At the HSEsol level, CuAt (space group #216) shows a mean atomic volume of 29.4 A^3/atom. According to WC, Au₂HgSiTe₄ (space group #121) (remark: without LO-TO splitting) has a highest Γ-point phonon frequency of 326 1/cm. At the DFT (r2SCAN) level, In3Sn2PbSb3 (space group R3) shows a mean atomic volume of 29.8 A^3/atom. At the r2SCAN+rVV10 level, Ti2SSeTe2 (space group P3m1) (-3.6% biaxial strain in the (0001) plane) shows a lowest zone-center optical phonon frequency (negative if imaginary) of 24.16 1/cm. According to PET-OMat-S (machine-learned potential), Ir2Si (space group Fm-3m) has a mean atomic volume of 15.1 A^3/atom. At the DD-PBE0 level, K₂CaCd₂Te₄ (space group #12) shows a computed bandgap of 2.31 eV. At the MACE-MPA-0 (machine-learned potential) level, BaPtSi₃ (space group #107) shows a mean atomic volume of 20.0 A^3/atom. According to DFT (LDA), CaRh₂Ge₂ (space group #139) has a formation energy of -0.85 eV atom⁻¹. According to DFT (r2SCAN), V₂PdN (space group #166) has a ρ(300 K) of 27.7 uOhm cm. At the MACE-MPA-0+D3(BJ) (machine-learned potential) level, In₄SiGe₃O₁₄ (space group #1) shows a formation energy of -2.00 eV atom⁻¹. According to DFT (LDA), Rb2ZnGeTe4 (space group I-42m) has a mean atomic volume of 31.6 A^3/atom. At the HISS level, Cu₂ZnSiSe₂Te₂ (space group #42) (+2% uniaxial strain along [001]) shows a mean atomic volume of 24.0 A^3/atom.